When ordered Cd$_{0.375}$Mg$_{0.625}$ (Pmm2) is calculated with PET-MAD-S 1.6 (machine-learned potential), the E$_{form}$ is -0.06 eV/atom.
When InAlTe$_3$ (P6$_3$/mmc) is calculated with GGA-PBEsol, the E$_{form}$ is -0.16 eV/atom.
We ran GGA-PBEsol on ZrPt$_2$Se$_6$ (P$\bar{3}$m1) (remark: doubtful: it includes the strain energy of another functional's geometry) and found that its E$_{form}$ is -0.72 eV/atom.
We ran GGA-PBEsol on MgCdSiGeO6 (R3) and found that its E$_{form}$ is -2.08 eV/atom.
We ran PET-OMAD-S (machine-learned potential) on CSn$_3$ (Pm) and found that its E$_{form}$ is 0.52 eV/atom.
When YNi$_2$Al$_3$ (P6/mmm) is calculated with GGA-PBEsol, the E$_{form}$ is -0.67 eV/atom.
When Hg$_3$Zn$_3$SSe$_5$ (P3m1) is calculated with PET-OMAD-S (machine-learned potential), the E$_{form}$ is -0.42 eV/atom.
We ran LDA on Si$_4$C$_3$Ge (P3m1) (remark: doubtful: it includes the strain energy of another functional's geometry) and found that its E$_{form}$ is 0.10 eV/atom.
We ran LDA on CaSbCl (Fmmm) and found that its E$_{form}$ is -1.46 eV/atom.
When Heusler Ni2MnSb (Fm-3m) is calculated with GGA-PBEsol, the E$_{form}$ is -0.12 eV/atom.
When VSeTe (P$\bar{3}$m1) (P$\bar{3}$m1 configuration, 25% heteroatomic pairs) is calculated with PET-OMat-S (machine-learned potential) (remark: doubtful: it includes the strain energy of another functional's geometry), the E$_{form}$ is -0.48 eV/atom.
We ran PBE+D3(BJ) on Pb$_2$ZrGeO$_6$ (Pmm2) and found that its E$_{form}$ is -1.98 eV/atom.
We ran GGA-PBE on Ga$_2$PCl (R$\bar{3}$m) and found that its E$_{form}$ is -0.30 eV/atom.
When Ge3C (P3m1) is calculated with PET-OMAD-S (machine-learned potential), the E$_{form}$ is 0.50 eV/atom.
We ran rev-vdW-DF2 on WReSeTe$_3$ (P3m1) and found that its E$_{form}$ is 0.02 eV/atom.
We ran r²SCAN on TaWRu (Amm2) and found that its E$_{form}$ is -0.08 eV/atom.